{"formula": "RhAuCu2", "sg": "P4/mmm", "xc": "TM", "remark": "doubtful: it includes the strain energy of another functional's geometry", "formation energy [eV atom⁻¹]": 0.06}
{"formula": "orthorhombic SrCaMg2Ag4", "sg": "#25", "xc": "r2SCAN meta-GGA", "density [g/cm^3]": 5.160, "nearest-neighbor distance averaged over all atoms [Å]": 2.906, "cell parameter a [Å]": 4.753, "lattice parameter b [Å]": 7.129, "lattice constant c [Å]": 5.772, "avg. distance from Ag to its 6 NNs [Å]": 2.897}
{"formula": "TiTaNiAu", "sg": "P4mm", "xc": "r2SCAN meta-GGA", "formation energy [eV atom⁻¹]": -0.34}
{"formula": "tetragonal Hf2Nb2CN3", "sg": "#123", "case": "Zr_Hf defect (next to 6 N), 1 in every 8 substituted", "xc": "r2SCAN meta-GGA", "cell parameter a [Å]": 4.482, "lattice constant c [Å]": 4.519, "average of the 6 shortest interatomic distances from the doping site [Å]": 2.277, "ΔV_atom/V_atom [%]": 0.245}
{"formula": "HfZrTa2Si2", "sg": "I4mm", "case": "(100) surface, 7.6 Å film", "xc": "r2SCAN meta-GGA", "nearest-neighbor distance averaged over all atoms [Å]": 2.708, "distance between the top and bottom atomic planes of the slab [Å]": 6.050, "smallest interatomic separation [Å]": 2.676}
{"formula": "La3Pt2CuIn3", "sg": "P-62m", "xc": "HSE06 hybrid DFT", "computed bandgap [eV]": 0.00}
{"formula": "monoclinic La2CoAg", "sg": "#11", "xc": "r2SCAN+rVV10", "formation energy [eV atom⁻¹]": -0.08}
{"formula": "orthorhombic SrYCuS3", "sg": "#63", "case": "V_Cu (q = 0) defect, 36-atom supercell, referenced to the pure elements", "xc": "PET-MAD-S 1.6+D3(BJ) (machine-learned potential)", "formation energy [eV]": 0.72}
{"formula": "rhombohedral CrNbCN", "sg": "#160", "case": "Sn_Nb defect, 1 in every 7 substituted", "xc": "HSE06 hybrid DFT", "remark": "doubtful: it includes the strain energy of another functional's geometry", "substitution energy [eV]": 4.97}
{"formula": "tetragonal ScAsTe (100) surface", "sg": "#129", "case": "5.8 Å thick layer", "xc": "r2SCAN meta-GGA", "nearest-neighbor distance averaged over all atoms [Å]": 2.874, "distance between the top and bottom atomic planes of the slab [Å]": 4.154, "smallest interatomic separation [Å]": 2.755}
{"formula": "In5AlAs6", "sg": "Pm", "case": "neutral As vacancy (site 3 of 6), 24-atom cell", "xc": "DFT-LDA", "remark": "doubtful", "net magnetic moment of the simulation cell (spin only) [μ_B]": 0.000, "maximum spin magnetic moment on a single atom [μ_B]": 0.000}
{"formula": "tetragonal Na2CdSiSe4 (100) surface", "sg": "#82", "case": "16.7 Å thick layer", "xc": "r2SCAN meta-GGA", "electron affinity (EA) [eV]": 3.48}
{"formula": "monoclinic Hg3Zn5FeSe9", "sg": "#8", "case": "near configuration", "xc": "DFT (PBEsol)", "remark": "doubtful: the moment doesn't fit the electron count, so bands are partly filled on this k-mesh", "computed gap between the highest occupied and lowest unoccupied levels [eV]": 0.000}
{"formula": "orthorhombic Pb2HgF6 (001) surface", "sg": "#71", "case": "12.2 Å thick layer", "xc": "HSE06 hybrid DFT", "E_vac − E_VBM [eV]": 7.22}
{"formula": "tetragonal IrCu2Al9", "sg": "#123", "case": "V_Ir (q = 0) defect, 48-atom supercell, referenced to the pure elements", "xc": "optB88-vdW", "remark": "doubtful: it includes the strain energy of another functional's geometry", "formation energy [eV]": 1.91}
{"formula": "trigonal CoAu2AgIn (11-20) surface", "sg": "#156", "case": "6.5 Å thick layer", "xc": "DFT (PBEsol)", "N(E) within ~0.2 eV of EF [states/eV per atom]": 0.837, "near-EF spin polarization [%]": -60.75, "maximum spin magnetic moment on a single atom [μ_B]": 1.730}
{"formula": "monoclinic Ca6Ge2O", "sg": "#14", "case": "S_O defect, 1 in every 4 substituted", "xc": "r2SCAN meta-GGA", "computed maximum gap around the Fermi energy [eV]": 0.401, "computed gap between the highest occupied and lowest unoccupied levels [eV]": 0.401}
{"formula": "tetragonal Fe3Co2 (101) surface", "sg": "#123", "case": "11.0 Å thick layer", "xc": "GAM", "net magnetic moment μ [μB/atom]": 2.45}
{"formula": "In5P4Sb", "case": "(010) thin film, parent-cubic {110} orientation, thickness of about 11 Å, with replacement of the outermost phosphorus by arsenic", "xc": "HSEsol", "E_vac − E_VBM [eV]": 4.91}
{"formula": "tetragonal La2RhNiB2N2", "sg": "#115", "case": "Al_B defect, dopant: Al, 25%", "xc": "DFT (PBEsol)", "N(E) within ~0.4 eV of EF [states/eV per atom]": 0.337}
{"formula": "trigonal In4Ga2As3Sb3", "sg": "#156", "case": "Sn_In defect (site 4 of 4), 1 in every 12 substituted", "xc": "r2SCAN meta-GGA", "cell parameter a [Å]": 4.403, "lattice constant c [Å]": 21.53, "average of the 4 shortest interatomic distances from the doping site [Å]": 2.739, "ΔV_atom/V_atom [%]": 0.767}
{"formula": "cubic MoO2 (molybdenum(IV) oxide)", "sg": "#225", "case": "(110) face, 8.7 Å thick layer", "xc": "r2SCAN+D3(BJ)-ATM", "maximum spin magnetic moment on a single atom [μ_B]": 1.444}
{"formula": "MgS", "sg": "P42/mnm", "xc": "vdW-DF-cx", "remark": "doubtful: it includes the strain energy of another functional's geometry", "formation energy [eV atom⁻¹]": -1.51, "measured": "MgS (Fm-3m): formation enthalpy -82.2 kcal/mol (marked doubtful in source)"}
{"formula": "monoclinic Sc5S2 (100) surface", "sg": "#15", "case": "14.5 Å thick layer", "xc": "HISS", "vacuum work function [eV]": 3.47}